Calculated properties

formula; method; remark; hole barrier [eV]
Co3V on amorphous ZrO2; r2SCAN with HSE06 band edges; "a learned potential made the glass; doubtful"; 3.716